DFT results

Compound & Symmetry & Theory & Net magnetic moment [μB/atom] \\
\hline
LaScSi & P4/nmm & r2SCAN & 0.55 \\
CaPd3F9 & Cc & r2SCAN & 0.00 \\
CsMnScS3 & Cmcm & r2SCAN+rVV10 & 0.00 \\
Eu2O2Cl & P-3m1 & r2SCAN & 2.60 \\